First-principles data

Within DFT (r2SCAN), a (110)-oriented surface of PdAuIn2 (space group Fm-3m) (film thickness 11.7 Å) is found to have a specific surface energy of 0.55 J/m2. Within PET-OMat-S (machine-learned potential), a (0001)-oriented surface of Co7Ni2 (space group P-31m) (film thickness 12.0 Å) is found to have a specific surface energy of 2.18 J/m2. Within N12, the (11-20) surface of Au6AgSn8 (space group R-3) (8.1 Å film) (remark: doubtful: it includes the strain energy of another functional's geometry) is found to have a specific surface energy of 0.52 J/m2. Within PET-OMat-S (machine-learned potential), a (0001)-oriented surface of FeRh4Si2 (space group R-3m) (film thickness 6.6 Å) is found to have a specific surface energy of 1.70 J/m2. A (110)-oriented surface of B19 WIr (film thickness 3.5 Å) was studied in DFT (r2SCAN), where its specific surface energy equals 3.32 J/m2. Within HISS, a (11-20)-oriented surface of Zr3NbC2N2 (space group P-6m2) (film thickness 7.9 Å) (remark: doubtful: it includes the strain energy of another functional's geometry) is found to have a specific surface energy of 3.17 J/m2. A (010)-oriented surface of TiVO4 (space group P21/m) (film thickness 5.5 Å) was studied in PBEsol+SOC (remark: doubtful: it includes the strain energy of another functional's geometry), where its specific surface energy equals 0.27 J/m2. Within PET-OMat-S (machine-learned potential), a (110)-oriented surface of Mn2AlSi (space group P4/mmm) (film thickness 8.1 Å) is found to have a specific surface energy of 1.56 J/m2. Within DFT (r2SCAN), a (11-20)-oriented surface of Ca2NiCu (space group R3m) (film thickness 8.1 Å) is found to have a specific surface energy of 0.90 J/m2. The (10-10) surface of Ni6Ge2Si (space group P-62m) (22.2 Å film) was studied in optPBE-vdW (remark: doubtful: it includes the strain energy of another functional's geometry), where its specific surface energy equals 1.67 J/m2. Within DFT (LDA), the (110) surface of Ta3Ni2 (space group I4/mmm) (4.5 Å film) (remark: doubtful: it includes the strain energy of another functional's geometry) is found to have a specific surface energy of 2.61 J/m2. A (001)-oriented surface of Y5Fe2 (space group C2/c) (film thickness 10.3 Å) was studied in DFT (r2SCAN), where its specific surface energy equals 1.28 J/m2.